out-diffusion of H toward the ferromagnetic Ni(111) surface, the most weakly bound atom of an adsorbed layer of 10.5 H atoms/nm² (5 per cell), with the others left on the surface, from its most stable site 2.15 to 4.3 Å deep to that up to 2.15 Å deep by RPBE on rescaled rev-vdW-DF2 geometries (remark: not checked against measurements) → overall energy barrier without zero-point correction 0.42 eV
penetration of atomic oxygen into the silicon-terminated (021) surface of ZrSi₂, axes c < a < b, the most weakly bound atom of an adsorbed layer of 4.9 O atoms/nm² (3 per cell), with the others left on the surface, from its most stable site on the surface to that up to 2.58 Å deep by r2SCAN+rVV10 on rescaled rev-vdW-DF2 geometries (remark: not checked against measurements) → overall energy barrier without zero-point correction 1.88 eV
(110) CuCl surface, ligand transfer Cl* + Zn(CH3)2 → CH3* + ZnCl(CH3), which hands CH3 to a top Cu atom (originally bonded to 3 Cl), 1.60 nm² cell by HSE06-D3(BJ)//r2SCAN+rVV10 (remark: r2SCAN+rVV10 missed its lab check on barriers; a lower path may exist; the product has a lower form; the whole slab distorted, so it may not be the real surface) → overall energy barrier, desorption included (largest energy rise from any state to any later state) 1.72 eV
RuAl(110) bearing 1.0 Br per nm² on the terrace, etch step *Ru + *Br → RuBr(g) (the Ru is an adatom, and takes Br from the terrace), 1.00 nm² cell by RPBE//r2SCAN+rVV10 (remark: not checked against measurements; its electronic state is in doubt; r2SCAN+rVV10's magnetism here may be an artefact; the open-shell product is less sure) → overall energy barrier, desorption included (largest energy rise from any state to any later state) 4.60 eV
nitrogen outdiffusion at silicon-terminated tetragonal WSi₂(112), the most weakly bound atom of an adsorbed layer of 4.8 N atoms/nm² (4 per cell), with the others left on the surface, from its most stable site 2.15 to 4.3 Å deep to that up to 2.15 Å deep by rev-vdW-DF2 (remark: not checked against measurements) → overall energy barrier without zero-point correction 0.65 eV, ΔE_ZPE (transition state minus initial state) -0.04 eV, preexponential factor A at 300 °C 9.2e+12 s⁻¹
outward diffusion of S at the Si-terminated PtSi(011) surface, axes b < a < c, 1.3 S atoms/nm², from its most stable site up to 2.37 Å deep to that on the surface by RPBE on rescaled rev-vdW-DF2 geometries (remark: not checked against measurements; a host atom moved far off its site; metastable, as a structure with a displaced host atom lies lower; the saddle leads to a state with a displaced host atom) → overall energy barrier without zero-point correction 0.08 eV
α-AlF3(01-12) at its fivefold site, ligand transfer F* + TiCl4 → Cl* + TiFCl3, which hands Cl to a top Al atom (originally bonded to 5 F; already with 1 Cl in place of as many F), 1.92 nm² cell by rev-vdW-DF2//r2SCAN+rVV10 (remark: r2SCAN+rVV10 missed its lab check on barriers; a higher saddle may lie on the way; no saddle was found; other bonds change too; the barrier may be largely the molecule's release from another site; the ligand ends on another atom) → overall energy barrier, desorption included (largest energy rise from any state to any later state) 1.39 eV
hydroxylated wurtzite ZnO(10-10), with 3.0 terminal OH, 3.0 bridging OH and 3.0 H2O per nm², reaction O-H* + Hf(NMe2)4 → O-Hf(NMe2)3* + HNMe2 (first ligand exchange), 1.34 nm² cell by rev-vdW-DF2//r2SCAN+rVV10 (remark: r2SCAN+rVV10 missed its lab check on barriers; a barrierless path may exist; includes a rearrangement after desorption) → overall activation energy, largest rise from any state to a later one, with desorption included 0.00 eV
near-surface N out-diffusion in Ru(10-11), 1.5 N atoms/nm², from its most stable site up to 2.15 Å deep to that on the surface by rev-vdW-DF2 (remark: this method missed its lab check) → overall energy barrier without zero-point correction 0.20 eV, ΔE_ZPE (transition state minus initial state) -0.04 eV, preexponential factor A at 300 °C 1e+13 s⁻¹
outward diffusion of N at the Si/Ti-terminated C54-TiSi2(131) surface, axes a < b < c, the most weakly bound atom of an adsorbed layer of 9.5 N atoms/nm² (7 per cell), with the others left on the surface, from its most stable site up to 2.15 Å deep to that on the surface by BEEF-vdW on rescaled rev-vdW-DF2 geometries (remark: not checked against measurements; the layer reconstructs the surface, and other reconstructions may be lower; a lower route may have been missed) → overall energy barrier without zero-point correction 2.09 eV
penetration of atomic fluorine into the silicon-terminated (011) surface of IrSi, axes b < a < c, 1.3 F atoms/nm², from its most stable site up to 2.15 Å deep to that 2.15 to 4.3 Å deep by BEEF-vdW on rescaled rev-vdW-DF2 geometries (remark: not checked against measurements; a host atom moved far off its site; a whole plane shifted sideways, so it may depend on the slab's size) → overall energy barrier without zero-point correction 0.96 eV
fluorinated monoclinic ZrO2(-111), with 18.0 F per nm², ligand transfer F* + Sn(acac)2 → acac* + SnF(acac), which hands acac to a top Zr atom (originally bonded to 5 F and 3 O), 1.33 nm² cell by r2SCAN+rVV10 (remark: this method missed its lab check on barriers; a lower path may exist; a more strongly bound state lies off this path; the saddle covers only part of the step; the starting site has a lower form; the surface is metastable, as it has a lower form) → overall energy barrier, desorption included (largest energy rise from any state to any later state) 1.16 eV
H migration toward the surface in the N-terminated ε-phase TaN(10-11) slab, the most weakly bound atom of an adsorbed layer of 9.5 H atoms/nm² (8 per cell), with the others left on the surface, from its most stable site 2.15 to 4.3 Å deep to that up to 2.15 Å deep by BEEF-vdW on rescaled rev-vdW-DF2 geometries (remark: not checked against measurements) → overall energy barrier without zero-point correction 2.14 eV
F-terminated α-quartz SiO₂(0001) (9.7 F/nm²), etch step (*O)SiF3 + H(g) → *O• + SiHF3(g) (H• breaking the last Si-O back bond, from the Si side; once the site has reacted with 1 HF), 1.44 nm² cell by HSE06-D3(BJ)//r2SCAN+rVV10 with a CCSD(T) cluster correction (remark: this method missed its lab check on barriers; a lower path may exist; semilocal DFT tends to lower or remove radicals' barriers) → overall activation energy (maximum energy rise from any state to any later state, desorption included) 2.81 eV
near-surface O out-diffusion in Ir(100), 1.7 O atoms/nm², from its most stable site up to 2.15 Å deep to that on the surface by BEEF-vdW on rescaled rev-vdW-DF2 geometries (remark: the same calculation in rev-vdW-DF2 missed its lab check; the real surface reconstructs, unlike this one) → overall energy barrier without zero-point correction 0.07 eV
fluorine ingress at the Ni/Si-terminated (010) face of NiSi, axes b < a < c, the most weakly bound atom of an adsorbed layer of 5.2 F atoms/nm² (3 per cell), with the others left on the surface, from its most stable site on the surface to that up to 2.15 Å deep by RPBE on rescaled rev-vdW-DF2 geometries (remark: not checked against measurements; the saddle leads to a state with a displaced host atom) → overall energy barrier without zero-point correction 4.02 eV
Si(111):H (1 H per top Si), etch step (*Si)GeH(OH)2 + H(g) → *Si• + GeH2(OH)2(g) (H• breaking the last Ge-Si back bond, from the Ge side), 1.15 nm² cell by RPBE//r2SCAN+rVV10 (remark: r2SCAN+rVV10 missed its lab check on barriers; for an etchant aimed at that atom, though a free one may go elsewhere; no saddle was found; semilocal DFT tends to lower or remove radicals' barriers) → overall activation energy (maximum energy rise from any state to any later state, desorption included) 0.00 eV
F-terminated α-Al₂O₃(0001) (15.3 F/nm²), ligand transfer F* + Al(C2H5)3 → C2H5* + AlF(C2H5)2, which hands C2H5 to a top Al atom (originally bonded to 3 O and 3 F), 1.37 nm² cell by ωB97M-V//r2SCAN+rVV10 (remark: r2SCAN+rVV10 missed its lab check on barriers; a surface atom is also pulled from its site; the product has a lower form) → overall energy barrier, desorption included (largest energy rise from any state to any later state) 2.64 eV
hydrogen-terminated 4H-SiC(0001) with one Si-H bond per top-layer Si atom, etch step (*C)3Si• + CF3I(g) → (*C)3SiI + CF3(g) (the dangling bond taking I from CF3I), 0.98 nm² cell by rev-vdW-DF2//r2SCAN+rVV10 (remark: r2SCAN+rVV10 missed its lab check on barriers; no saddle was found; on the hexagonally stacked one of this polytype's two terraces; semilocal DFT tends to lower or remove radicals' barriers) → overall activation energy (maximum energy rise from any state to any later state, desorption included) 0.10 eV
Co(0001) with 4.8 Cl per nm² on its terrace, etch step *CoCl + *Cl → CoCl2(g) (the Co is an adatom, and takes Cl from the terrace), 0.84 nm² cell by r2SCAN+rVV10 (remark: not checked against measurements; a lower path may exist; the open-shell product is less sure; the saddle may be that of another motion) → overall energy barrier, desorption included (largest energy rise from any state to any later state) 2.83 eV
outward H diffusion step at the TiSi(210) surface terminated by Si and Ti, axes b < c < a, the most weakly bound atom of an adsorbed layer of 10.3 H atoms/nm² (10 per cell), with the others left on the surface, from its most stable site 2.15 to 4.3 Å deep to that up to 2.15 Å deep by RPBE on rescaled rev-vdW-DF2 geometries (remark: not checked against measurements; the saddle leads to a state with another adatom moved) → overall energy barrier without zero-point correction 0.69 eV
oxygen ingress at the Co/Si-terminated (110) face of CoSi₂, the most weakly bound atom of an adsorbed layer of 9.9 O atoms/nm² (8 per cell), with the others left on the surface, from its most stable site up to 2.15 Å deep to that 2.15 to 4.3 Å deep by r2SCAN+rVV10 on rescaled rev-vdW-DF2 geometries (remark: not checked against measurements; metastable, as a structure with a displaced host atom lies lower) → overall energy barrier without zero-point correction 2.29 eV
inward diffusion of H at the Mo(100) surface, 1.3 H atoms/nm², from its most stable site up to 2.15 Å deep to that 2.15 to 4.3 Å deep by r2SCAN+rVV10 on rescaled rev-vdW-DF2 geometries (remark: the same calculation in rev-vdW-DF2 missed its lab check) → overall energy barrier without zero-point correction 0.39 eV